Simulation summary

Compound	Space group	Theory	Result
TlCuSe	P4/nmm	r2SCAN+rVV10 shifted to the HSE06 gap	refractive index at long wavelengths 3.61; electronic permittivity 13.1; refractive index at 589 nm 4.33; birefringence at long wavelengths 0.285; birefringence at 589 nm 0.035; onset of direct absorption at 1 per μm 1.49 eV
monoclinic CrTe₂I	C2/m, no. 12	r2SCAN+rVV10 shifted to the HSE06 gap	refractive index at long wavelengths 3.38; electronic permittivity 11.4; refractive index at 589 nm 3.52; birefringence at long wavelengths 0.642; birefringence at 589 nm 1.060; onset of direct absorption at 1 per μm 1.18 eV
Ag5Al2F12	C2/m	r2SCAN shifted to the HSE06 gap	refractive index at long wavelengths 1.79; electronic permittivity 3.22; refractive index at 589 nm 2.12; birefringence at long wavelengths 0.254; birefringence at 589 nm 0.866; onset of direct absorption at 1 per μm 2.07 eV
trigonal NaSmMgCl₆	P3̄1c, no. 163	r2SCAN+rVV10 shifted to the HSE06 gap	refractive index at long wavelengths 1.71; electronic permittivity 2.92; refractive index at 589 nm 1.73; birefringence at long wavelengths 0.030; birefringence at 589 nm 0.032; Abbe number 43